First-principles data

Q: What does BLYP give for a (110)-oriented Ir5Rh surface (Amm2) (4.6 Å film)?
A: The vacuum work function is 4.59 eV.

Q: What does r²SCAN give for an As_O center in cubic double perovskite AlNbO6Sr2 (1 in 24)?
A: The total spin moment ms of the cell is 1 Bohr magnetons and the largest on-site spin moment is 0.341 Bohr magnetons.

Q: What does AM05 give for Si3Y (I4/mmm)?
A: The density of electronic states g(E) within roughly 0.4 eV on either side of the Fermi level is 0.367 states/eV per atom.

Task: estimate the r²SCAN result for Mo substituting for Ru in TaRuCu2 (I4/mmm) (1 in 9).
Answer: ΔE_sub 1.34 eV

Task: estimate the HSE06 result for Ag2CdSSe3Si (Cm).
Answer: calculated largest energy gap near the Fermi level 1.498 eV and calculated energy of the lowest unoccupied state relative to the highest occupied state 1.498 eV

Q: What does HSE06 give for Co5IrPd6 (Cm) (far pair) (remark: doubtful: the cells may be in different spin or electronic states, so their differences needn't come from the stated change)?
A: The density of electronic states g(E) within roughly 0.4 eV on either side of the Fermi level is 0.389 states/eV per atom, the spin polarisation in the vicinity of the Fermi level is -38.65 %, the total spin moment ms of the cell is 27.61 Bohr magnetons and the largest on-site spin moment is 2.438 Bohr magnetons.

Q: What does HSE12 give for a (110)-cut slab of NiY2Zn (about 10 Å thick, with Cu for the outermost Y)?
A: The calculated band gap Eg is 0.00 eV.

Task: estimate the PET-OMat-S (machine-learned potential) result for CdHg2Mg5Te8 (Pm).
Answer: average volume per atom 35.3 A^3/atom

Task: estimate the GGA-PBEsol result for N3Sc2Zr2 (C2/m).
Answer: density of electronic states g(E) within roughly 0.2 eV on either side of the Fermi level 0.387 states/eV per atom, modulus of rigidity (Hill average) 116.0 GPa, isotropic Young's modulus in the Voigt–Reuss–Hill (VRH) scheme 286.0 GPa, Poisson's ratio (Voigt–Reuss–Hill average) 0.233, polycrystalline longitudinal sound velocity 7.689 km s⁻¹ and vt (polycrystal) 4.534 km s⁻¹

Q: What does SevenNet-0 (machine-learned potential) give for Co3NiRh2 (P3m1)?
A: The average volume per atom is 12.2 A^3/atom.

Task: estimate the HSE06 result for a V_Ti⁰ center (site 2 of 3) in Ni2P3Ti4 (Amm2) (36-atom cell, from the pure elements) (remark: doubtful: it includes the strain energy of another functional's geometry).
Answer: E_form 2.35 eV

Q: What does PBE0 give for Ag2LiO4P (I-4)?
A: The calculated band gap Eg is 3.52 eV.

Task: estimate the r²SCAN result for Cu8PdSc3 (P3m1).
Answer: density of electronic states g(E) within roughly 0.4 eV on either side of the Fermi level 0.575 states/eV per atom

Q: What does HSE06 give for As2Cs2Ga2O (C2/m)?
A: The calculated smallest direct gap is 1.761 eV.

Task: estimate the GGA-PBEsol result for Al2Cu2Zn (Pmmn).
Answer: wavenumber of the lowest-lying optical phonon at the Brillouin zone centre (negative if imaginary) 75.41 cm^-1

Q: What does LDA give for an Ir_Sr center in infinite-layer CuO2Sr (P4/mmm) (1 in 8)?
A: The density of electronic states g(E) within roughly 0.4 eV on either side of the Fermi level is 0.160 states/eV per atom.

Task: estimate the GGA-PBEsol result for a Cr_Sn center in rocksalt SeSn (Fm-3m) (1 in 16).
Answer: total spin moment ms of the cell 4 Bohr magnetons and largest on-site spin moment 3.685 Bohr magnetons

Task: estimate the BEEF-vdW result for N9Ta16V2 (C2/m) (close pair) (remark: doubtful: it includes the strain energy of another functional's geometry).
Answer: energy change ΔE on forming the pair from isolated defects 0.004 eV

Q: What does HSE06 give for La4Zn4Si3Ge (C2)?
A: The average volume per atom is 22.6 A^3/atom.

Q: What does mBEEF give for an Au_Pt center in Pd3Pt (P-6m2) (25% Au)?
A: The density of electronic states g(E) within roughly 0.4 eV on either side of the Fermi level is 1.594 states/eV per atom.

Task: estimate the GGA-PBEsol result for a (110)-oriented HfScZn2 surface (Fm-3m) (6.9 Å film).
Answer: surface energy γ 1.66 J/m2

Q: What does HSE06 give for Ba2UCuO6 (I4/m)?
A: The calculated band gap Eg is 3.15 eV.

Task: estimate the MACE-MPA-0 (machine-learned potential) result for AlCo4Ti5 (P4/mmm).
Answer: average volume per atom 13.8 A^3/atom

Q: What does HSE06 give for O6Si2Ti (Cc)?
A: The calculated band gap Eg is 6.18 eV.